First-principles data

Mg3PtAl3Ge2 [P-62m], (10-10) surface, 11.7 Å film by hybrid DFT (HSE06) (remark: doubtful: it includes the strain energy of another functional's geometry) -> surface energy γ 0.93 J m-2
zirconium tantalum aluminum carbide (Zr3Ta2AlC2) [P3m1], (11-20) face, 6.3 Å thick film by r2SCAN+SOC (remark: doubtful: it includes the strain energy of another functional's geometry) -> surface energy γ 2.33 J m-2
CaRuAsF [P4/nmm], (101) surface, 10.8 Å film by PET-MAD-S 1.6 (machine-learned potential) -> surface energy γ 1.21 J m-2
In-Sn compound InSn [I41/amd], (110) face, 5.1 Å thick film by DFT (r2SCAN) -> surface energy γ 0.37 J m-2